First-principles data

At the r2SCAN meta-GGA level, alpha-KHF$_2$ shows an avg. Bader charge (K) of 0.90 e, an avg. Bader charge (H) of 0.73 e and an avg. Bader charge (F) of -0.81 e. According to r2SCAN meta-GGA, RaLaF5 [C2/c] has an avg. Bader charge (Ra) of 1.78 e, an avg. Bader charge (La) of 2.37 e and an avg. Bader charge (F) of -0.83 e. According to r2SCAN meta-GGA, Zn$_3$Al$_4$ [#191] has an avg. Bader charge (Zn) of -0.43 e and an avg. Bader charge (Al) of 0.32 e. According to r2SCAN+U, CaMn(SeO$_4$)$_2$ [#148] has an avg. Bader charge (Ca) of 1.71 e, an avg. Bader charge (Mn) of 1.63 e, an avg. Bader charge (Se) of 2.93 e and an avg. Bader charge (O) of -1.15 e. According to r2SCAN meta-GGA, Ba$_3$SrSi$_2$ [#26] has an avg. Bader charge (Ba) of 1.07 e, an avg. Bader charge (Sr) of 1.29 e and an avg. Bader charge (Si) of -2.25 e. According to r2SCAN meta-GGA, HfCoRuIn [#216] has an avg. Bader charge (Hf) of 1.55 e, an avg. Bader charge (Co) of -0.55 e, an avg. Bader charge (Ru) of -1.25 e and an avg. Bader charge (In) of 0.25 e. According to r2SCAN+rVV10, K$_3$NaNp$_3$Se$_8$ [#166] has an avg. Bader charge (K) of 0.81 e, an avg. Bader charge (Na) of 0.85 e, an avg. Bader charge (Np) of 1.91 e and an avg. Bader charge (Se) of -1.13 e. According to r2SCAN meta-GGA, La$_4$RhPt$_2$ [#12] has an avg. Bader charge (La) of 1.23 e, an avg. Bader charge (Rh) of -1.48 e and an avg. Bader charge (Pt) of -1.72 e. At the r2SCAN+rVV10 level, C$_6$H$_{11}$I$_3$N$_2$ [#2] shows an avg. Bader charge (C) of 0.42 e, an avg. Bader charge (H) of 0.08 e, an avg. Bader charge (N) of -1.34 e and an avg. Bader charge (I) of -0.25 e. According to r2SCAN meta-GGA, TiPd$_4$Zn$_2$Ga [#123] has an avg. Bader charge (Ti) of 1.53 e, an avg. Bader charge (Pd) of -0.71 e, an avg. Bader charge (Zn) of 0.37 e and an avg. Bader charge (Ga) of 0.58 e. According to r2SCAN meta-GGA, Mg15In4Sn [P4/mmm] has an avg. Bader charge (Mg) of 1.14 e, an avg. Bader charge (In) of -3.42 e and an avg. Bader charge (Sn) of -3.48 e. According to r2SCAN meta-GGA, BaBi$_2$B$_4$O$_{10}$ [#14] has an avg. Bader charge (Ba) of 1.67 e, an avg. Bader charge (Bi) of 1.99 e, an avg. Bader charge (B) of 2.42 e and an avg. Bader charge (O) of -1.53 e. At the r2SCAN meta-GGA level, Li$_2$AuNpO$_6$ [#12] shows an avg. Bader charge (Li) of 0.91 e, an avg. Bader charge (Au) of 1.24 e, an avg. Bader charge (Np) of 2.96 e and an avg. Bader charge (O) of -1.00 e. According to r2SCAN+rVV10, RbSrSnSe3 [Cmcm, No. 63] has an avg. Bader charge (Rb) of 0.82 e, an avg. Bader charge (Sr) of 1.53 e, an avg. Bader charge (Sn) of 0.89 e and an avg. Bader charge (Se) of -1.08 e. At the r2SCAN meta-GGA level, ZrRh$_6$Si$_4$ [#187] shows an avg. Bader charge (Zr) of 1.83 e, an avg. Bader charge (Rh) of -0.82 e and an avg. Bader charge (Si) of 0.77 e. According to r2SCAN meta-GGA, Sr3Pd3Al8 [Immm] has an avg. Bader charge (Sr) of 1.34 e, an avg. Bader charge (Pd) of -2.41 e and an avg. Bader charge (Al) of 0.40 e. According to r2SCAN meta-GGA, ScZr2 [C2/c] has an avg. Bader charge (Sc) of 1.12 e and an avg. Bader charge (Zr) of -0.56 e. At the r2SCAN meta-GGA level, ZnAs$_4$ [#14] shows an avg. Bader charge (Zn) of 0.65 e and an avg. Bader charge (As) of -0.16 e. At the r2SCAN meta-GGA level, CaLaPt$_4$Sn$_2$ [#187] shows an avg. Bader charge (Ca) of 1.42 e, an avg. Bader charge (La) of 1.66 e, an avg. Bader charge (Pt) of -1.08 e and an avg. Bader charge (Sn) of 0.62 e. At the r2SCAN meta-GGA level, Na$_4$Be(NH$_2$)$_6$ [#43] shows an avg. Bader charge (Na) of 0.86 e, an avg. Bader charge (Be) of 1.72 e, an avg. Bader charge (N) of -1.46 e and an avg. Bader charge (H) of 0.30 e. According to r2SCAN+rVV10, TlAg$_2$PtBr$_8$ [#2] has an avg. Bader charge (Tl) of 0.83 e, an avg. Bader charge (Ag) of 0.55 e, an avg. Bader charge (Pt) of 0.65 e and an avg. Bader charge (Br) of -0.32 e. At the r2SCAN+rVV10 level, Rb$_2$AcSbTe$_4$ [#10] shows an avg. Bader charge (Rb) of 0.78 e, an avg. Bader charge (Ac) of 1.90 e, an avg. Bader charge (Sb) of 0.75 e and an avg. Bader charge (Te) of -1.05 e. According to r2SCAN+rVV10, PbMgGeCl6 [P-31c] has an avg. Bader charge (Pb) of 1.38 e, an avg. Bader charge (Mg) of 1.74 e, an avg. Bader charge (Ge) of 1.20 e and an avg. Bader charge (Cl) of -0.72 e. According to r2SCAN meta-GGA, Mg$_4$Rh$_2$Bi$_5$ [#10] has an avg. Bader charge (Mg) of 1.55 e, an avg. Bader charge (Rh) of -1.89 e and an avg. Bader charge (Bi) of -0.48 e. At the r2SCAN+U level, ScV$_2$O$_6$ [#8] shows an avg. Bader charge (Sc) of 2.15 e, an avg. Bader charge (V) of 2.28 e and an avg. Bader charge (O) of -1.12 e. At the r2SCAN meta-GGA level, Gd5Au2Sb [I4/mcm] shows an avg. Bader charge (Gd) of 1.19 e, an avg. Bader charge (Au) of -1.96 e and an avg. Bader charge (Sb) of -2.04 e. At the r2SCAN meta-GGA level, RbLaCr$_2$O$_8$ [#126] shows an avg. Bader charge (Rb) of 0.90 e, an avg. Bader charge (La) of 2.31 e, an avg. Bader charge (Cr) of 2.20 e and an avg. Bader charge (O) of -0.95 e. At the r2SCAN meta-GGA level, BaCuIn [Pnma] shows an avg. Bader charge (Ba) of 1.11 e, an avg. Bader charge (Cu) of -0.68 e and an avg. Bader charge (In) of -0.43 e. According to r2SCAN meta-GGA, NiZnSn [#129] has an avg. Bader charge (Ni) of -0.35 e, an avg. Bader charge (Zn) of 0.14 e and an avg. Bader charge (Sn) of 0.21 e. According to r2SCAN meta-GGA, Ca$_4$CuZn [#123] has an avg. Bader charge (Ca) of 1.13 e, an avg. Bader charge (Cu) of -2.15 e and an avg. Bader charge (Zn) of -2.39 e. According to r2SCAN+rVV10, La4AuSe3 [P2/c] has an avg. Bader charge (La) of 1.57 e, an avg. Bader charge (Au) of -1.82 e and an avg. Bader charge (Se) of -1.48 e. According to r2SCAN+U+rVV10, CaCoCl$_4$ [#63] has an avg. Bader charge (Ca) of 1.61 e, an avg. Bader charge (Co) of 1.25 e and an avg. Bader charge (Cl) of -0.72 e.